Calculated properties

* N_O defect near the interface between amorphous Al₂O₃ and the amorphous InGaZnO₄ beneath it, depth in a-InGaZnO₄ = 6.5 Å, relative to interface 1: HISS (remark: one site in one model; shallow levels aren't counted; includes a wider rearrangement of the stack; a more oxidized form may be more stable; its depth differs with its charge) lowest-formation-energy charge state with the Fermi level at the valence band edge of amorphous InGaZnO₄ 5 e
* Zn_Hf defect near the interface between amorphous HfO₂ and the amorphous InGaZnO₄ beneath it, at a depth of 2.6 Å in amorphous HfO₂ from interface 2, 6-fold coordinated by O: DFT-r2SCAN (remark: one site in one model; shallow levels aren't counted; includes a wider rearrangement of the stack) lowest-formation-energy charge state with the Fermi level at the valence band edge of amorphous InGaZnO₄ 1 e, stable charge state with the Fermi level at the conduction band minimum of a-InGaZnO₄ -2 e
* In on the Si site near the a-SiO₂/a-InGaZnO₄ heterointerface (interface model 2), at a depth of 0.3 Å in amorphous SiO₂ from interface 1, 4-fold coordinated by O: DFT-HSE06 (remark: one site in one model; shallow levels aren't counted; includes a wider rearrangement of the stack) lowest-formation-energy charge state with the Fermi level at the valence band edge of amorphous InGaZnO₄ 1 e, stable charge state with the Fermi level at the conduction band minimum of a-InGaZnO₄ -1 e